DFT results

CO2-III (Cmce)
functional: OFR2
electron effective mass m*: 0.72 m0

C4H6 (C2/m)
functional: OFR2
electron effective mass m*: 0.69 m0

Zn4HgSeTe4 (P1)
functional: vdW-DF-cx
electron effective mass m*: 0.07 m0

NaLi3ZrSe2S2 (Cmm2)
functional: r2SCAN
remark: doubtful
electron effective mass m*: 1.11 m0